First-principles data

compound & symmetry & method & remark & energy relative to the ordered P-6 structure [meV/atom] \\
\hline
Zr6BSnSi & P-62m & DFT-PBEsol & - & 8.049 \\
TaWTiN3 & P-62c & DFT-PBE & doubtful: it includes the strain energy of another functional's geometry & -11.19 \\